Calculated properties

RuSi8As8S7 (P1) / r²SCAN+rVV10 / net magnetic moment 0.00 μB/atom
Ru63Zn (Fmm2) / r2SCAN / net magnetic moment 0.00 μB/atom
LaCuSn2 (P4/nmm) / r2SCAN / net magnetic moment 0.00 μB/atom
HgPb3 (P4/mmm) / r²SCAN+rVV10 / net magnetic moment 0.00 μB/atom
AlIr2O6 (P321) / r2SCAN (remark: the magnetic order is undecided) / net magnetic moment 0.00 μB/atom
BiSb2Te4 (R-3m) / r²SCAN+D4 / net magnetic moment 0.00 μB/atom
Bi24AuSb7S48 (P1) / r²SCAN+rVV10 / net magnetic moment 0.00 μB/atom
1T-rhodium ditelluride / rev-vdW-DF2 / net magnetic moment 0.00 μB/atom
Li2CuCo2O6 (C2/m) / r²SCAN+U / net magnetic moment 0.00 μB/atom
Pr2GeS (P4/mmm) / r2SCAN (remark: 4f moments left out) / net magnetic moment 0.00 μB/atom
Bi2Se (P-3m1) / r²SCAN+D4 / net magnetic moment 0.00 μB/atom
Mg2IrAl (P6_3/mmc) / r2SCAN / net magnetic moment 0.00 μB/atom
Rb2CuTaSe4 (Fddd) / r2SCAN / net magnetic moment 0.00 μB/atom
Rb16Li7AuAl8H48 (C2/m) / r²SCANh / net magnetic moment 0.00 μB/atom
Mg3Pd4In2 (R-3m) / r²SCAN+rVV10 / net magnetic moment 0.00 μB/atom
Ce2NBr (R-3m) / r2SCAN / net magnetic moment 0.00 μB/atom